- Sn2HfTiO6 (space group I4mm): DFT-r2SCAN (remark: without LO-TO splitting) top optical phonon 831 cm-1
- Ni2Ge3 (space group P-3m1): DFT-PBEsol lowest optical phonon at the zone centre (negative if imaginary) 73.70 cm⁻¹
- SnSi4CGe4 (space group R3m), under 9 GPa pressure: DFT-PBE volume 19.1 Å³/atom
- ordered Ge0.5Si2.5N4 (space group Pm), ε_biax = -1.5% in the (001) plane: HSE06@PBE computed smallest direct gap 5.868 eV
- MoTe2, sheet, +1.6% uniaxial strain in its plane, at right angles to a shortest lattice vector, other dimensions held: DFT-r2SCAN ionization energy 5.11 eV
- AlNbTiC (space group P-6m2): DFT-PBEsol energy of formation -0.70 eV/atom
- IrPtNi2Si4 (space group Pm): DFT-r2SCAN volume 13.4 Å³/atom
- NiAgSbBr (space group R3m), under 4.5 GPa pressure: DFT-PBE lattice constant a 3.544 Å, lattice constant c 22.91 Å, density 7.362 g/cm³, mean distance to the nearest neighbour 2.554 Å, mean distance from the Sb site to its 3 nearest neighbours 2.540 Å